Calculated properties

| Formula | Space group | Case | Functional | Remark | Net moment [μB per atom] |
|---|---|---|---|---|---|
| SrFeSn2Ge | I4mm, #107 | - | PBEsol+SOC | - | 0.26 |
| FeCo3Ni4 | Immm, #71 | -0.8% biaxial strain in the (100) plane | r2SCAN | - | 1.37 |
| Ti2Cu3 | P4/nmm, #129 | +3.38% shear strain between [100] and [001] | HSE06 | - | 0.10 |
| BaVF6 | R-3, #148 | - | r2SCAN | - | 0.12 |
| Hf4Mn | Ibam, #72 | +1% biaxial strain in the (001) plane, other dimensions held | PBEsol | doubtful | 0.13 |
| Co3Pd5 | P4/mmm, #123 | +3% biaxial strain in the (001) plane, other dimensions held | r2SCAN | - | 0.98 |
| Mo2InGaO8 | Imm2, #44 | +1.5% shear strain between [001] and [010] | HSE06 | - | 0.17 |
| Co5Al | P-62m, #189 | - | SOGGA11 | - | 1.17 |